Formula & System & Theory & Remark & Result \\
\hline
α-Al$_2$O$_3$(0001) (initially bare) at a coverage of 5.1 HF/nm² & cell area 1.37 nm² & r²SCAN+rVV10 & a rebuilt layer, which a real surface needn't reach & initial mean Bader charge of surface Al later bonded to 1 added F 2.56 e; final-state mean Bader charge of surface aluminum bonded to 1 added F 2.59 e; initial mean bond distance to back-bonded O neighbours, intact bonds, for surface Al that takes up 1 added F 1.764 Å; avg. Al-O back bond length, modified surface, intact bonds, surface Al with 1 added F 1.804 Å \\
4H-SiC & point defect B$_{\mathrm{Si}}$, Wyckoff site 2b, CN = 4 (C), d$_{avg}$ = 1.89 Å, elemental reservoirs & r²SCAN with HSE06 band edges & not checked against measurements & defect formation enthalpy with the Fermi energy at midgap 1.80 eV; preferred defect charge q with the electron chemical potential at mid-gap -1 e \\
H on O's site in a stack of amorphous Al2O3 between Mo(110) electrodes & 0.9 Å from the electrode's outer plane at interface 1, at a site bonded to 1 Al + 3 Mo, 8.9×10¹³ per cm² & GGA-PBEsol & one site in one model; the defect moves or rebonds away from this site; includes a wider rearrangement of the stack; another form of the defect shifts it differently; only its sign was checked against measurements & change in n-type Schottky barrier height, ΔSBH_n (positive with rising EWF) -0.11 eV \\
Ga$_2$O$_3$ (amorphous) & Ga atom (bonded to 5 O; to 4 O without the defect; 2.90 Å from the defect) at an O vacancy (charge +2; the missing O was bonded to 3 Ga; nearest metals Ga at 1.9 Å, Ga at 2.0 Å, Ga at 2.1 Å, Ga at 2.7 Å and Ga at 2.9 Å) & HSE06 on r²SCAN geometries & such values missed their lab check; a learned potential made the glass & NQCC C_Q for Ga-71 -14.6 MHz \\